Computed values

At the PBE level, ordered Ba<sub>0.5</sub>Sr<sub>0.5</sub>TiO<sub>3</sub> [Fm-3m] (-4.5% strain applied along the [111] axis) shows a direction-averaged hole mass m<sub>h</sub> (harmonic mean) of 1.142 m₀.

According to PBE, PtHg<sub>3</sub>Se<sub>3</sub>Te [P4/mmm] has a computed VBM–CBM gap of 0.0 eV.

According to PBE, CrMoC [P3m1] has an enthalpy of formation of -0.1 eV/atom.

According to GFN1-xTB (tight binding), ordered In<sub>0.5</sub>Ga<sub>0.25</sub>Al<sub>0.25</sub>P [R3m] (-1.2% strain applied along the [11-20] axis) has a strain energy E<sub>s</sub> of 0.933 meV per atom and an applied uniaxial stress (σ > 0 for tension) of -1.037 GPa.